According to GGA-PBEsol, rhombohedral NbTaLiAgO6 [R3] (on the lattice of NaLiTaNbO6) has a calculated VBM–CBM gap of 2.06 eV.
According to AM05, LaN [Fm-3m] (on the lattice of LaO) has an elastic modulus C44 of 61.70 GPa, a Poisson's ratio (Voigt–Reuss–Hill average) of 0.314, a polycrystalline longitudinal sound velocity of 5.927 km s⁻¹, a speed of sound (shear waves, polycrystal) of 3.088 km s⁻¹ and a Debye temperature derived from elastic moduli of 403.8 K. In the lab, unstrained LaN (Fm-3m) shows a Debye temperature of 300 K (calorimetric).
At the HSE06@PBE level, hexagonal InGaBi2S6 [P-6m2] shows a calculated VBM–CBM gap of 0.92 eV.
At the GGA-PBE level, Sr2ScTaO6 [P4/mmm] (remark: doubtful) shows an electron band mass of 0.45 mₑ.